Computed values

Formula, Case, Theory, Remark, Result
an O vacancy with 2 N in place of 2 O beside it near the interface of amorphous HfO2 on amorphous InGaZn4O7, 0.6 Å into the amorphous InGaZn4O7 from interface 1, HISS, one site in one model; a metastable level in HSE06; includes a wider rearrangement of the stack; the same calculation in HSE06 missed its lab check, transition level above valence band of amorphous InGaZn4O7 (+1/0) 2.22 eV
"missing O atom with N added, near the boundary of amorphous Al2O3 on amorphous InGaZn4O7", 1.9 Å into the amorphous Al2O3 from interface 1, HISS, one site in one model; a metastable level in HSE06; includes a wider rearrangement of the stack; the same calculation in HSE06 missed its lab check, transition level above valence band of amorphous InGaZn4O7 (+4/+3) 2.43 eV